Simulation summary

We ran r2SCAN on Ti2VNiIr2Al2 (space group P-4m2, tetragonal) and found that its mean Bader charge (Ti) is 1.43 e, its mean Bader charge (V) is 0.58 e, its mean Bader charge (Ni) is -0.62 e, its mean Bader charge (Ir) is -3.21 e and its mean Bader charge (Al) is 1.80 e.
When Sr2CaGe2 (space group P4/mbm, tetragonal) is calculated with r2SCAN, the mean Bader charge (Sr) is 1.28 e, the mean Bader charge (Ca) is 1.15 e and the mean Bader charge (Ge) is -1.73 e.
When Y3CuGa3Sn2 (space group P-62m, hexagonal) is calculated with r2SCAN, the mean Bader charge (Y) is 1.58 e, the mean Bader charge (Cu) is -0.70 e, the mean Bader charge (Ga) is -0.41 e and the mean Bader charge (Sn) is -1.40 e.
We ran r2SCAN+rVV10 on Ba5InTe6 (space group C2/m, monoclinic) and found that its mean Bader charge (Ba) is 1.40 e, its mean Bader charge (In) is 0.74 e and its mean Bader charge (Te) is -1.29 e.
We ran r2SCAN on UAs2 (space group Pnma, orthorhombic) and found that its mean Bader charge (U) is 1.66 e and its mean Bader charge (As) is -0.83 e.
We ran r2SCAN on BaBi(CO3)2 (space group C2/c, monoclinic) and found that its mean Bader charge (Ba) is 1.67 e, its mean Bader charge (Bi) is 1.41 e, its mean Bader charge (C) is 2.32 e and its mean Bader charge (O) is -1.29 e.
We ran r2SCAN+rVV10 on AgAl5Te8 (space group C2, monoclinic) and found that its mean Bader charge (Ag) is 0.11 e, its mean Bader charge (Al) is 1.97 e and its mean Bader charge (Te) is -1.24 e.
We ran r2SCAN on ScCo2Ga (space group P4/mmm) and found that its mean Bader charge (Sc) is 1.43 e, its mean Bader charge (Co) is -0.60 e and its mean Bader charge (Ga) is -0.23 e.